First-principles data

Task: estimate the DFT (r2SCAN) result for the Ti3N(11-23) surface [#167].
Answer: surface energy 2.2 J/m²